Calculations on the (110) surface of FeSi2 (P4/mmm) (11.4 Å film) with MACE-MPA-0 (machine-learned potential) yield an E_surf of 1.59 J/m2. With HSE06, we obtain for Cl substituting for Te (site 4 of 4) in Ge4Sb2Te7 (R-3m) (1 in 28) (remark: doubtful: it includes the strain energy of another functional's geometry) an energy of substitution of 0.14 eV. With TASK, we obtain for a Hg1 Se1 Sn1(11-20) slab (P3m1) (10.3 Å thick layer) an EA of 3.05 eV. With HSE06, we obtain for Bi1 C1 Sc3 (R-3m) an average DOS within approximately ±0.4 eV of the Fermi level of 0.556 states/eV per atom. Calculations on the (010) surface of PdNiGe2 (P21/m) (3.5 Å film) with HISS (remark: doubtful: it includes the strain energy of another functional's geometry) yield an E_surf of 1.33 J/m2. With r2SCAN+rVV10, we obtain for Sc4AlN3 (P63/mmc) an average DOS within approximately ±0.4 eV of the Fermi level of 0.234 states/eV per atom. Calculations on an Ag3 Au2 Mg2(100) slab (C2/m) (4.4 Å thick layer) with PBEsol yield an E_surf of 1.20 J/m2. Calculations on a zinc metatitanate(010) slab (Cmc21) (13.7 Å thick layer) with LDA yield an EA of 4.13 eV. With r2SCAN, we obtain for Cs1 Hg1 (P-1) a cell parameter a of 7.295 Å, a cell parameter along the b axis of 7.598 Å and a cell length c of 7.688 Å. With HSE06, we obtain for a (110)-oriented slab of Co1 Cu1 Pt2 (around 8 angstroms thick, outermost cobalt swapped out for rhodium) an average DOS within approximately ±0.2 eV of the Fermi level of 0.403 states/eV per atom, a spin polarization around the Fermi energy of -12.63 % and a largest local magnetic moment (spin contribution) of 2.439 Bohr magnetons. With HSE06, we obtain for a Cl5 Ni1 Rb2(100) slab (I4mm) (10.5 Å thick layer) an EA of 5.85 eV. With PBEsol, we obtain for a (100)-oriented slab of Ca2 Cu2 Ga1 (thickness ≈ 8 Å) an average DOS within approximately ±0.2 eV of the Fermi level of 0.494 states/eV per atom. Calculations on Cr1 S6 V2 (C2/m) with r2SCAN+D3(BJ) yield a mean interlayer distance of 5.853 Å. Calculations on In5 S3 Sb3 (Pmm2) with PBEsol yield a ΔH_f of -0.22 eV/atom. With SevenNet-0+D3(BJ) (machine-learned potential), we obtain for Li2TeCl6 (P-31m) an average volume per atom of 23.0 Å3/atom. With LDA, we obtain for a 2D slab of Br1 Sb1 Te1 (P3m1) (3-layer-thick film) (remark: doubtful) an IP of 6.22 eV.